Calculated properties

Compound & Symmetry & Method & Heat of formation [eV per atom] \\
\hline
WNb$_{2}$Zr & Fm-3m, cubic & DFT (PBEsol) & 0.06 \\
Zr$_{3}$Ni$_{2}$S$_{6}$ & P31m, trigonal & r2SCAN+rVV10 & -1.52 \\